Computed values

[PBEsol on HSE06 geometries] gallium nitride GaN, W interstitial defect (W_i), net charge +2, S = 1 spin state, roughly Cs-symmetric: net unpaired spin on all gallium atoms combined = 0.20 electrons, net unpaired spin on all nitrogen atoms combined = 0.48 electrons, net unpaired spin on all tungsten atoms combined = 1.32 electrons
[PBEsol on HSE06 geometries] monoclinic Ga2O3, O–Zr defect pair (O_i–Zr_Ga), q = 0, S = 1/2, 6-fold coordinated Ga site with a mean O–Ga distance of 2.00 Å, approximate C1 symmetry (remark: this charge is never the stable one): net unpaired spin on all gallium atoms combined = -0.01 electrons, net unpaired spin on all oxygen atoms combined = 1.02 electrons, net unpaired spin on all zirconium atoms combined = -0.01 electrons
[PBEsol on HSE06 geometries] zinc-blende GaP (F-43m), Os on Ga's site, charge 0, spin 1/2, about C3v symmetry: net unpaired spin on all gallium atoms combined = 0.23 electrons, net unpaired spin on all osmium atoms combined = 0.38 electrons, net unpaired spin on all phosphorus atoms combined = 0.39 electrons
[DD-PBE0 on HSE06 geometries] rutile SnO2 (No. 136), Sb–Ga defect pair (Sb_Sn–Ga_Sn), q = +1, S = 1/2, approximate Cs symmetry: net unpaired spin on all gallium atoms combined = -0.01 electrons, net unpaired spin on all oxygen atoms combined = 1.02 electrons, net unpaired spin on all antimony atoms combined = 0.00 electrons, net unpaired spin on all tin atoms combined = -0.01 electrons